DFT results

CdGa2PbAs4 in I-42m / r2SCAN (remark: without LO-TO splitting) / highest optical phonon frequency at Γ: 236 cm⁻¹
ScZrAl in I4mm, no. 107 / PBEsol / cell parameter a: 3.146 Å / unit cell dimension c: 12.32 Å / D_calc: 4.443 g/cc / mean nearest-neighbour distance: 2.959 Å
lithium peroxide (LiO) in C2/m, no. 12 / PBEsol / lowest zone-centre optic mode frequency (negative when imaginary): 215.9 cm⁻¹ / directionally averaged lattice thermal conductivity κL at room temperature: 11.84 W m⁻¹ K⁻¹ / isotopically pure lattice thermal conductivity κ_pure at room temperature, averaged over x, y and z: 11.93 W m⁻¹ K⁻¹
Al2PBi in I-42d / PET-MAD-S 1.6 (machine-learned potential) / mean atomic volume: 25.7 Å^3/atom